[transition-state theory on optB88-vdW//r2SCAN+rVV10] bare Ru(0001), reaction [C5H14NSi]* + Hf(OiPr)4 → OiPr* + [C5H14NSi]Hf(OiPr)3* (Hf(OiPr)4 = tetraisopropoxohafnium) at a full inhibitor layer of (dimethylamino)trimethylsilane (bound by SiMe3(NMe2) → SiC5H14N* + ½ H2; 1.9 per nm²), 1.57 nm² cell, gas at 10 Pa (remark: not checked against measurements; an unconfirmed saddle; with estimated vibrations): decadic logarithm of the rate coefficient in s⁻¹ for reaction out of the adsorbed state at 250 °C = -5.3
[transition-state theory on rev-vdW-DF2//r2SCAN+rVV10] amorphous Si3N4 with 4.3 NH2 and 4.3 NH per nm², reaction Mo(CO)6 → Mo(CO)5* + CO at a full inhibitor layer of acetic acid (bound by AcOH + NH2* → C2H3O2* + NH3; 4.3 per nm²), less one molecule per cell,, 1.16 nm² cell, gas at 10 Pa (remark: not checked against measurements; its edge-sharing tetrahedra may be unusually reactive; one patch of a glass that a learned potential made; the slab has a lower form; with estimated vibrations): decadic logarithm of the rate coefficient in s⁻¹ for reaction out of the adsorbed state at 250 °C = 0.1
[transition-state theory on ωB97M-V//r2SCAN+rVV10] methylated amorphous SiO2 (a model of SiOCH), with 2.8 Si-CH3 and 1.4 OH per nm², carrying the product of O-H* + Ru(cymene)(chd) → O-Ru(cymene)(chd·H)*, reaction Ru(cymene)(chd·H)* + H2 → RuH(cymene)(chd·H)* + H* (with that H on an atom that held the fragment), 1.45 nm² surface unit cell, gas-phase pressure of 10 Pa (remark: not checked against measurements; a lower path may exist; one patch of a glass that a learned potential made; the slab may have a lower form; with estimated vibrations): decadic logarithm of the rate coefficient in s⁻¹ for reaction out of the adsorbed state at 250 °C = 0.2
[transition-state theory on optB88-vdW//r2SCAN+rVV10] amorphous HfO2 with 6.7 OH per 100 Å² of surface, reaction O-H* + HfCp2Cl2 → O-Hf(C5H5)2Cl* + HCl (HfCp2Cl2 = dichlorobis(cyclopentadienyl)hafnium) at a full inhibitor layer of acetylacetone (enol) (bound by Hacac + OH* → C5H7O2* + H2O; 3.3 per nm²), 1.19 nm² surface unit cell, gas-phase pressure of 10 Pa (remark: not checked against measurements; from a constrained structure, not a true saddle; one patch of a glass that a learned potential made; with estimated vibrations): decadic logarithm of the rate coefficient in s⁻¹ for reaction out of the adsorbed state at 250 °C = -20.7
[transition-state theory on rev-vdW-DF2//r2SCAN+rVV10] amorphous Al2O3 with 7.2 OH per nm², reaction [C2H2N3]H* + MoCl5 → [C2H2N3]MoCl4* + HCl at a full inhibitor layer of 1,2,4-triazole (bound by triazole + OH* → C2H2N3* + H2O; 2.7 per nm²), less one molecule per cell,, 1.11 nm² cell, gas at 10 Pa (remark: not checked against measurements; an unconfirmed saddle; one patch of a glass that a learned potential made; the slab has a lower form; with estimated vibrations): decadic logarithm of the rate coefficient in s⁻¹ for reaction out of the adsorbed state at 400 °C = -9.2